Computed values

Al1 Ga2 In3 N6 (P31m), uniaxially strained by -3% along [0001] | MACE-MPA-0 (machine-learned potential) | energy relative to the unstrained cell 9.873 meV/atom | uniaxial stress, positive in tension -7.588 GPa
Mo2 Nb2 S1 Se5 (Pm), (001) biaxial strain, ε = +2.4% | DFT (PBE) | energy relative to the unstrained cell 5.970 meV/atom | mean in-plane stress, positive in tension 1.820 GPa
Ca1 O6 Sr1 Ti2 (I4̄2m), (001) biaxial strain, ε = -3.6% | rigid-ion Morse (force field) | energy relative to the unstrained cell 26.40 meV/atom | mean in-plane stress, positive in tension -10.51 GPa
Al1 Au1 Mn2 (Pmmm), +1.5% biaxial strain in (001), no Poisson relaxation | PET-OMat-S (machine-learned potential) | energy relative to the unstrained cell 4.394 meV/atom | mean in-plane stress, positive in tension 3.019 GPa
Cl1 F1 Rb2 (Pma2), uniaxially strained by -1% along [100] | DFT (PBE) | energy relative to the unstrained cell 0.442 meV/atom | uniaxial stress, positive in tension -0.326 GPa
Ge1 S4 Sn1 (P3̄m1), strained +1.12% in shear between [112̄0] and [0001] | rev-vdW-DF2 | energy relative to the unstrained cell 0.078 meV/atom | shear stress 0.115 GPa
GaAlNP (P3m1), +1.6% biaxial strain in the (0001) plane | r2SCAN meta-GGA | energy relative to the unstrained cell 5.912 meV/atom | mean in-plane stress, positive in tension 3.788 GPa
CoFe (Cmmm), +2.25% uniaxial strain along [001] | SevenNet-l3i5 (machine-learned potential) (remark: doubtful: it relaxed to a cell whose proportions differ from the given one's by over 8%) | energy relative to the unstrained cell 1.785 meV/atom | uniaxial stress, positive in tension 3.010 GPa
Sn4GeS5Se5 (P3m1), -4.5% biaxial strain in the (0001) plane | PET-OMat-S+D3(BJ) (machine-learned potential) | energy relative to the unstrained cell 43.22 meV/atom | mean in-plane stress, positive in tension -6.944 GPa
N5 Nb3 Ti2 (R3̄m), (112̄0) biaxial strain, ε = +0.5% | MACE-MPA-0 (machine-learned potential) | energy relative to the unstrained cell 0.711 meV/atom | mean in-plane stress, positive in tension 2.193 GPa
4H-Ge, (0001) biaxial strain, ε = +1.2% | PET-OMat-S (machine-learned potential) | energy relative to the unstrained cell 2.876 meV/atom | mean in-plane stress, positive in tension 1.562 GPa
beta-Si3N4 (P63/m), -1.5% uniaxial strain along [0001] | PET-OMat-S (machine-learned potential) | energy relative to the unstrained cell 3.560 meV/atom | uniaxial stress, positive in tension -7.286 GPa
Co1 Fe4 Ni1 (Pm), strained +2.25% in shear between [100] and [010] | MEAM (force field) | energy relative to the unstrained cell 1.087 meV/atom | shear stress 1.336 GPa
Ge5 Si4 Sn1 (R3m), (0001) biaxial strain, ε = -2% | MACE-MPA-0 (machine-learned potential) | energy relative to the unstrained cell 8.156 meV/atom | mean in-plane stress, positive in tension -2.905 GPa
Cu1 Rb5 Se3 (P6̄2m), (112̄0) biaxial strain, ε = +2% | PET-OMat-S (machine-learned potential) | energy relative to the unstrained cell 1.402 meV/atom | mean in-plane stress, positive in tension 0.280 GPa
Al2 Ga1 In1 N12 Sc8 (P1̄), (001) biaxial strain, ε = -4.5% | DFT (PBE) | energy relative to the unstrained cell 73.77 meV/atom | mean in-plane stress, positive in tension -25.75 GPa
Se1 Sn2 Te1 (R3̄m), strained +4.5% in shear between [11̄00] and [0001] | DFT (PBE) | energy relative to the unstrained cell 8.487 meV/atom | shear stress 2.029 GPa
As2 Ga4 In1 P3 (R3m), (101̄0) biaxial strain, ε = +2% | MACE-MPA-0+D3(BJ) (machine-learned potential) | energy relative to the unstrained cell 7.663 meV/atom | mean in-plane stress, positive in tension 2.690 GPa
As4 Ru1 (P2₁/c), (100) biaxial strain, ε = -2% | PET-MAD-S 1.6 (machine-learned potential) | energy relative to the unstrained cell 9.996 meV/atom | mean in-plane stress, positive in tension -4.282 GPa
O4 S1 Zn2 (P2/c), (001) biaxial strain, ε = -1.5% | MACE-MPA-0+D3(BJ) (machine-learned potential) | energy relative to the unstrained cell 0.770 meV/atom | mean in-plane stress, positive in tension -0.581 GPa
Ti4CN (I-4m2), -0.5% biaxial strain in the (001) plane | GFN1-xTB (tight binding) | energy relative to the unstrained cell 0.495 meV/atom | mean in-plane stress, positive in tension -1.502 GPa
Cd1 S1 Se1 Zn1 (Pmm2), (010) biaxial strain, ε = -1% | DFT (PBE) | energy relative to the unstrained cell 1.665 meV/atom | mean in-plane stress, positive in tension -0.960 GPa
O5 Ta2 (Pmmn), -2.25% uniaxial deformation along [010], cell otherwise fixed | PET-OMAD-S (machine-learned potential) (remark: doubtful) | energy relative to the unstrained cell 8.035 meV/atom | uniaxial stress, positive in tension -8.278 GPa
Cs1 I3 Mn1 (P6₃/mmc), +3% biaxial strain in (0001), no Poisson relaxation | MACE-MPA-0 (machine-learned potential) | energy relative to the unstrained cell 6.384 meV/atom | mean in-plane stress, positive in tension 0.737 GPa